Simulation summary

| crystal | symmetry | case | functional | remark | result |
|---|---|---|---|---|---|
| zinc-blende GaAs | F-43m | N at the As position complexed with a H interstitial, charge +1, atom: N with 1 H at 1.03 Å and 3 Ga at 2.07 Å, part of the defect | HSE06 ΔSCF on r2SCAN geometries | such values missed their lab check; one k-point can split like atoms by about 0.3 eV | N 1s BE shift referenced to the nitrogen-on-arsenic defect with charge 0 0.80 eV |
| Si₃N₄ (amorphous, 4.3 NH₂ + 4.3 NH per nm²) | - | N atom (bonded to 2 C and Zr; one of 3 alike) of intact adsorbed Zr(NMe2)4, surface coverage 0.86 nm⁻² | HSE06 ΔSCF on r2SCAN+rVV10 geometries | not checked against measurements; one small patch, and a learned potential made the glass; the surface is metastable, as it has a lower form; partly dissociated, with a bond stretched by over 18%; a bond of the surface opens | N 1s binding energy shift with respect to N bound to 2 C and one Zr in gas-phase TDMAZr -0.64 eV |
| wurtzite AlN | P6₃mc | S at the N position complexed with a N vacancy defect, charge 0, atom: N with 4 Al at 1.84 to 1.90 Å, 3.2 Å from the defect | r2SCAN ΔSCF | such values missed their lab check | change in nitrogen 1s binding energy from its perfect-crystal value -0.52 eV; initial-state term of ΔEB(N 1s) (defective minus perfect crystal) -0.35 eV; final-state term of the N 1s CLS (referenced to the defect-free bulk) -0.17 eV |
| wurtzite GaN | - | N vacancy defect complexed with a H interstitial, charge 0, atom: N with 4 Ga at 1.92 to 1.96 Å, 3.3 Å from the defect | r2SCAN ΔSCF | such values missed their lab check | change in nitrogen 1s binding energy from its perfect-crystal value -0.37 eV; initial-state term of ΔEB(N 1s) (defective minus perfect crystal) -0.30 eV; final-state term of the N 1s CLS (referenced to the defect-free bulk) -0.07 eV |
| bare W(110) | - | N atom (bonded to 4 W of the surface) of reacted NO (split into N (on W) and O (on W)), coverage 0.88 per nm² | PBEsol ΔSCF on r2SCAN+rVV10 geometries | not checked against measurements; other products may be lower | ΔEB(N 1s) relative to N bound to 3 H in NH₃(g), with the adsorbate-free work function φ added to the Fermi-referenced EB -3.65 eV |
| OH- and H-passivated Si(100)-2×1 (one of each per dimer, OH lining one side of the row and H the other) | - | N atom (in a molecule with no bond to the surface; bonded to 2 H and C; accepting an H bond from O, donating an H bond to O) of intact adsorbed aniline, surface coverage 0.85 nm⁻² | HSE06 ΔSCF on r2SCAN+rVV10 geometries | not checked against measurements | N 1s XPS chemical shift vs. N bonded to 2 H and C in gas-phase aniline (C6H5NH2) -0.90 eV |
| pristine RuAl(110) | - | N atom (bonded to O and Co, and to 2 Ru and Al of the surface) of intact adsorbed Co(CO)3(NO), surface coverage 1.00 nm⁻² | RPBE ΔSCF on r2SCAN+rVV10 geometries | not checked against measurements; at best metastable, as a reacted form is lower | XPS chemical shift of N 1s vs. N bonded to O and Co in the free Co(CO)₃(NO) molecule, corrected by adding the adsorbate-free surface's work function -4.12 eV |
| polar-oriented Al₀.₂₅Ga₀.₇₅N with Si₃N₄ overlayers | - | N atom (bonded to 3 Si at 1.68 to 1.71 Å; 3.6 Å into the amorphous Si3N4 from the interface at the N face (000-1) of Al0.25Ga0.75N) in a stack | PBEsol ΔSCF on HSE06 geometries | atoms' shifts narrowly missed their lab check; one small model of the interface; includes this model's interface dipole | ΔBE(N 1s) vs. the Al₀.₂₅Ga₀.₇₅N interior mean -0.15 eV; initial-state N 1s CLS (vs. Al₀.₂₅Ga₀.₇₅N interior average) -0.96 eV; final-state term of ΔEB(N 1s) relative to the mean line in the Al₀.₂₅Ga₀.₇₅N interior 0.81 eV |
| uncovered (111) face of copper | - | N atom (in N2; bonded to N) of reacted N2O (split into N2 (on Cu) and O (on Cu)), surface coverage 1.14 nm⁻² | PBEsol ΔSCF on r2SCAN+rVV10 geometries | not checked against measurements; other products may be lower | N 1s core-electron binding energy shift (ΔCEBE) from N-bound N in N₂O vapor, vacuum-referenced by adding the adsorbate-free surface's work function -3.83 eV |
| model 2 of the SiO₂/Si₃N₄ interface | - | N atom (bonded to 1 H at 1.01 Å and 2 Si at 1.69 to 1.71 Å; 1.0 Å into the amorphous Si3N4 from the interface) in a stack | PBEsol ΔSCF on HSE06 geometries | atoms' shifts narrowly missed their lab check; one small model of the interface | N 1s core-level shift with respect to the mean binding energy in the a-Si₃N₄ interior 0.57 eV; N 1s BE shift due to initial-state effects, relative to the average BE inside the a-Si₃N₄ layer -0.02 eV; core-hole screening contribution to the N 1s shift with respect to the average line in the interior of the amorphous Si₃N₄ 0.59 eV |
| bare α-Al2O3(0001) | - | N atom (bonded to 3 Si, and to Al of the surface) of intact adsorbed trisilylamine, coverage 0.73 per nm² | HSE06 ΔSCF on r2SCAN+rVV10 geometries | not checked against measurements; at best metastable, as a reacted form is lower | XPS chemical shift of N 1s vs. N bonded to 3 Si in SiH₃(NSi₂H₆)(g) -0.70 eV |
| amorphous SiO2 with 4.1 OH per nm² | - | N atom (in C2H8NOSi; bonded to 2 C and Si) of the adsorbed product of the step O-SiH(NMe2)2* + H2O → O-SiH(NMe2)(OH)* + HNMe2 (earlier: SiH(NMe2)3 binds at O-H and loses NMe2 as HNMe2), coverage 0.69 per nm² | HSE06 ΔSCF on r2SCAN+rVV10 geometries | not checked against measurements; one small patch, and a learned potential made the glass; the surface is metastable, as it has a lower form; the product may have lower forms | N 1s core-level shift (CLS) referenced to N with 2 C and one Si as bonded neighbors in the free tris(dimethylamino)silane (3DMAS) molecule 0.42 eV |
| uncovered (111) face of rhodium | - | N atom (in H3N2; bonded to H and N, and to 2 Rh of the surface) of the adsorbed product of the step N2H4 → NHNH2* + H* (N2H4 dissociates at a bond to H), surface coverage 1.01 nm⁻² | RPBE ΔSCF on r2SCAN+rVV10 geometries | not checked against measurements; the product may have lower forms | vacuum-referenced N 1s binding-energy shift (work function of the adsorbate-free surface added) vs. gas-phase N₂H₄ (N bonded to 2 H and N) -1.65 eV |
| surface-hydroxylated m-HfO₂(-111) (2.3 OH_t and 2.3 OH_br per nm²) | - | N atom (in C6H17HfN2; bonded to 2 C and Hf, and to Hf of the surface) of the adsorbed product of the step O-Hf(NEtMe)3* → O-HfH(NEtMe)2* + MeN=CHMe (earlier: Hf(NEtMe)4 binds at O-H and loses NEtMe as HNEtMe), surface coverage 0.76 nm⁻² | r2SCAN ΔSCF on r2SCAN+rVV10 geometries | not checked against measurements; the product may have lower forms | N 1s CLS (reference: N bound to 2 C and 1 Hf in gas-phase TEMAHf) 0.21 eV; ΔBE_initial-state(N 1s) vs. N bonded to 2 C and Hf in Hf(NEtMe)4(g) 1.19 eV; screening part of the N 1s CLS (ref. N bonded to 2 C and Hf in TEMAH gas) -0.98 eV |
| bare (100)-oriented germanium surface with asymmetric dimers in a primitive (2×2) pattern | - | N atom (bonded to 2 H and C, and to Ge of the surface) of intact adsorbed aniline, surface coverage 0.78 nm⁻² | HSE06 ΔSCF on r2SCAN+rVV10 geometries | not checked against measurements | N 1s XPS chemical shift vs. N bonded to 2 H and C in gas-phase aniline (C6H5NH2) 0.61 eV |
| polar-oriented GaN with SiO₂ overlayers | - | N atom (bonded to 3 Ga at 1.84 Å; 0.0 Å from the defect's centre; 1.0 Å into the GaN from the interface at the N face (000-1) of GaN) at an N dangling bond (backed by three Ga) (charge -1; 1.0 Å into the GaN from the interface at the N face (000-1) of GaN) in a stack | HSE06 ΔSCF | atoms' shifts narrowly missed their lab check; one small model of the interface | ΔBE (N 1s, same atom, with defect minus without) -2.69 eV |
| bare, unpassivated amorphous InGaZnO₄ | - | N atom (bonded to 2 C and Ti, and to Zn of the surface) of intact adsorbed Ti(NMe2)4, surface coverage 0.86 nm⁻² | HSE06 ΔSCF on r2SCAN+rVV10 geometries | not checked against measurements; one small patch, and a learned potential made the glass; at best metastable, as a reacted form is lower | N 1s XPS chemical shift vs. N bonded to 2 C and Ti in gas-phase Ti[N(CH3)2]4 1.48 eV |
| uncovered (110) face of molybdenum | - | N atom (in H6NSi3; bonded to 3 Si, and to Mo of the surface) of reacted trisilylamine (split into H7NSi3 (on Mo) and 2 × H (on Mo)), surface coverage 0.89 nm⁻² | PBEsol ΔSCF on r2SCAN+rVV10 geometries | not checked against measurements; other products may be lower | ΔEB(N 1s) relative to N bound to 3 Si in SiH₃(NSi₂H₆)(g), with the adsorbate-free work function φ added to the Fermi-referenced EB -1.80 eV |
| bare Ir(111) | - | N atom (bonded to 2 C and Ti, and to Ir of the surface; one of 3 alike) of intact adsorbed Ti(NMe2)4, coverage 0.98 per nm² | r2SCAN ΔSCF on r2SCAN+rVV10 geometries | not checked against measurements | XPS chemical shift of N 1s relative to nitrogen bonded to 2 C and Ti in gaseous tetrakis(dimethylamido)titanium, corrected by adding the adsorbate-free substrate's work function 1.40 eV; initial-state part of the N 1s shift (relative to N bonded to 2 C and Ti in gaseous Ti(NMe2)4, after adding the adsorbate-free surface's work function) 3.70 eV; final-state (screening) part of the N 1s shift (relative to N bonded to 2 C and Ti in gaseous Ti(NMe2)4, after adding the adsorbate-free surface's work function) -2.30 eV |
| Si3N4 on the polar faces of GaN | - | N atom (bonded to 1 H at 1.02 Å and 2 Si at 1.77 to 1.80 Å; 1.8 Å into the amorphous Si3N4 from the interface at the N face (000-1) of GaN) in a stack | HSE06 ΔSCF | atoms' shifts narrowly missed their lab check; one small model of the interface; includes this model's interface dipole | ΔBE(N 1s) vs. the GaN interior mean 0.76 eV |
| uncovered (0001) face of ruthenium | - | N atom (bonded to 2 C and Si, and to Ru of the surface; one of 2 alike) of intact adsorbed SiMe2(NMe2)2, surface coverage 0.99 nm⁻² | PBEsol ΔSCF on r2SCAN+rVV10 geometries | not checked against measurements | ΔBE(N 1s) vs. N bonded to 2 C and Si in Me2Si(NMe2)2(g) after adding Φ of the adsorbate-free surface 1.14 eV |
| bare, unpassivated (-111) surface of the monoclinic polymorph of ZrO₂ | - | N atom (in C9H24HfN3; bonded to 2 C and Hf, and to Zr of the surface; one of 2 alike) of the adsorbed product of the step Hf(NEtMe)4 → Hf(NEtMe)3* + NEtMe*, surface coverage 0.75 nm⁻² | HSE06 ΔSCF on r2SCAN+rVV10 geometries | not checked against measurements; the product may have lower forms | N 1s CLS (reference: N bound to 2 C and 1 Hf in gas-phase TEMAHf) 0.19 eV |
| amorphous Al₂O₃ capacitor with TaN(001) electrodes and 4.8 excess O atoms per nm² | - | N atom (bonded to 1 Al at 1.83 Å and 4 Ta at 2.13 to 2.16 Å; bonded to the added Al; 1.5 Å into the electrode from the electrode's outer plane) at Al on Ta's site (0.3 Å outside the electrode's outer plane) in a stack | LAK ΔSCF on r2SCAN geometries | atoms' shifts narrowly missed their lab check; one small model of the interface; the stack has a lower, rebuilt form | ΔBE (N 1s, same atom, with defect minus without) -1.12 eV |
| 4H-SiC | - | N at the C position complexed with O at the C position, 4H polytype, charge +1, on the C site with 4 Si at 1.89 Å, atom: N with 3 Si at 1.81 to 1.82 Å, part of the defect | r2SCAN ΔSCF | such values missed their lab check | N 1s BE shift referenced to the nitrogen-on-carbon defect with charge +1 -1.28 eV; initial-state contribution to the N 1s core-level shift relative to substitutional N on the C site in charge state +1 -1.36 eV; final-state component of the N 1s CLS (vs. N_C with q = +1) 0.08 eV |
| amorphous layers of HfO₂ and SiO₂ between TiN(001) contacts with 1.7 × 10¹⁴ cm⁻² of additional oxygen | - | N atom (bonded to 1 Al at 2.02 Å, 4 Ti at 2.14 to 2.23 Å and 1 Hf at 2.33 Å; bonded to the added Al; in the electrode's outer plane against the amorphous HfO2) at Al on Ti's site (in the electrode's outer plane against the amorphous HfO2) in a stack | LAK ΔSCF on r2SCAN geometries | atoms' shifts narrowly missed their lab check; one small model of the interface | ΔBE (N 1s, same atom, with defect minus without) -0.21 eV |
| pristine MgO(100) | - | N atom (bonded to 2 C and Ti) of intact adsorbed Ti(NMe2)4, surface coverage 0.71 nm⁻² | r2SCAN ΔSCF on r2SCAN+rVV10 geometries | not checked against measurements | N 1s XPS chemical shift vs. N bonded to 2 C and Ti in gas-phase Ti[N(CH3)2]4 -0.76 eV; initial-state part of the N 1s shift (relative to N bonded to 2 C and Ti in gaseous Ti(NMe2)4) 0.11 eV; final-state (screening) part of the N 1s shift (relative to N bonded to 2 C and Ti in gaseous Ti(NMe2)4) -0.87 eV |
| c-BN | - | C at the B position complexed with O at the N position, charge 0, atom: N with 1 C at 1.46 Å and 3 B at 1.54 to 1.58 Å, 1.5 Å from the defect | HSE06 ΔSCF on r2SCAN geometries | such values missed their lab check | change in nitrogen 1s binding energy from its perfect-crystal value 0.68 eV |
| Si₃N₄ film on the Si(001) substrate | - | N atom (bonded to 2 Si at 1.63 to 1.65 Å with an angle of 127°; 0.0 Å from the defect's centre; 0.3 Å into the amorphous Si3N4 from the interface) at an N dangling bond (backed by two Si) (charge -1; 0.3 Å into the amorphous Si3N4 from the interface) in a stack | r2SCAN ΔSCF on HSE06 geometries | atoms' shifts narrowly missed their lab check; one small model of the interface | ΔBE (N 1s, same atom, with defect minus without) -2.90 eV |
| amorphous HfO₂ sandwiched between TiN(001) electrodes | - | N atom (bonded to 6 Ti at 2.09 to 2.15 Å; 3.0 Å from the defect's centre; 2.1 Å into the electrode from the electrode's outer plane) at an N vacancy (4.2 Å into the electrode from the electrode's outer plane) in a stack | PBEsol ΔSCF on r2SCAN geometries | atoms' shifts narrowly missed their lab check; one small model of the interface; the stack has a lower, rebuilt form | ΔBE (N 1s, same atom, with defect minus without) 0.05 eV; contribution of initial-state effects to the nitrogen 1s XPS shift compared with the same atom without the defect 0.03 eV; N 1s ΔBE, final-state part (with defect minus without, same atom) 0.02 eV |
| bare w-ZnO(10-10) | - | N atom (in C2H6N; bonded to 2 C, and to 2 Zn of the surface) of the adsorbed product of the step SiMe3(NMe2) → SiMe3* + NMe2*, surface coverage 0.75 nm⁻² | HSE06 ΔSCF on r2SCAN+rVV10 geometries | not checked against measurements; the product may have lower forms | N 1s core-level shift relative to N bonded to 2 C and one Si in gas-phase SiMe3(NMe2) -0.68 eV |